Simulation summary

InGaZnO4 (R3m) with Sn on 25% of the Zn sites (3.1×10²¹ cm⁻³), crystal with Ga and Zn in separate layers, periodic array of neutral dopants, at the undoped r2SCAN lattice, site symmetry m, no spin-orbit coupling / TASK on r2SCAN geometries (remark: not checked against measurements; the host is distorted throughout the cell; another form is close in energy, and other methods may prefer it) / calculated mean energy of the Sn s level in the gap above the valence band edge: 2.64 eV / calculated lower bound of the Sn s defect band in the gap, referenced to the VB edge: 2.16 eV / calculated Sn s in-gap band maximum above the valence-band maximum: 2.88 eV / occupation fraction of the Sn s-derived gap state: 100 % / Sn share of the in-gap Sn s level: 31 %
MgZnO2 (Pmc21) with 12.5% of the Mg sites occupied by Sn (2.6×10²¹ cm⁻³), ordered alloy, periodic array of neutral dopants, at the undoped r2SCAN lattice, no spin-orbit coupling / r2SCAN meta-GGA (remark: not checked against measurements; the host is distorted throughout the cell) / calculated mean energy of the Sn s level in the gap above the valence band edge: 1.47 eV / calculated lower bound of the Sn s defect band in the gap, referenced to the VB edge: 1.20 eV / calculated Sn s in-gap band maximum above the valence-band maximum: 1.61 eV / occupation fraction of the Sn s-derived gap state: 100 % / Sn share of the in-gap Sn s level: 30 %